Calculations on the neutral Mo(Nb) defect (next to 6 Nb and 2 W) in ordered Ta₀.₂₅Nb₀.₇₅W₀.₇₅Mo₀.₂₅ (space group R3m) (relative to the pure elements, supercell of 32 atoms) with r²SCAN yield an E_form of -0.27 eV.